First-principles data

DFT (LDA) run on HfZrTiN3 in P2/m, neutral Ti vacancy (site 1 of 2), 24-atom cell finished: density of states within about 0.4 eV of the Fermi level = 0.310 states/eV per atom
rVV10 run on As₃Te₄ in C2/m finished: density of states within about 0.4 eV of the Fermi level = 0.438 states/eV per atom
DFT-PBEsol run on Mg₃Y₃IrCuZn in P3, neutral vacant magnesium site (Va_Mg), 27-atom supercell finished: density of states within about 0.4 eV of the Fermi level = 0.776 states/eV per atom
DFT-PBEsol run on Hf₂Zn₃In in Fmmm, neutral hafnium antisite on the indium site (Hf_In), 36-atom supercell finished: density of states within about 0.4 eV of the Fermi level = 0.529 states/eV per atom
DFT (r2SCAN) run on Zr₁₀Ga₃Bi₃ in P6̄2m, tantalum-for-zirconium substitution (Ta_Zr) (next to 3 Bi, 3 Ga and 2 Zr), 5% Ta-doped finished: density of states within about 0.4 eV of the Fermi level = 0.583 states/eV per atom
OFR2 run on TiNbN2 in P2/m finished: density of states within about 0.4 eV of the Fermi level = 0.442 states/eV per atom
WC run on Sc₂MnPd₉ in P4/mmm finished: density of states within about 0.4 eV of the Fermi level = 0.756 states/eV per atom, spin polarisation near the Fermi level = 3.38 %, largest spin moment on one atom = 3.909 μB
hybrid DFT (HSE06) run on Ti₂TaNbC₂ in P3m1, hafnium-for-tantalum substitution (Hf_Ta) (site 1 of 2), 25% Hf-doped finished: density of states within about 0.4 eV of the Fermi level = 0.557 states/eV per atom
DFT-PBEsol run on RhAu7 in Fm-3m, Ga substituting for Au (next to 12 Au), 1 in 28 finished: density of states within about 0.4 eV of the Fermi level = 0.555 states/eV per atom
DFT (r2SCAN) run on Cu₃SbS₄ in Pmn2₁, bromine-for-sulfur substitution (Br_S) (site 2 of 3), 1 out of 16 finished: density of states within about 0.4 eV of the Fermi level = 0.340 states/eV per atom
hybrid DFT (HSE06) run on Ba2SrAu3In9 in Fmm2 finished: density of states within about 0.4 eV of the Fermi level = 0.360 states/eV per atom
OFR2 run on BaCrS₃ in P6₃/mmc, antimony-for-chromium substitution (Sb_Cr), 1 out of 6 finished: density of states within about 0.4 eV of the Fermi level = 0.395 states/eV per atom, spin polarisation near the Fermi level = 61.24 %, largest spin moment on one atom = 2.106 μB